vdW-DF3-opt2 run on CsYMgSe3 in Cmcm finished: ΔH_f = -1.63 eV atom⁻¹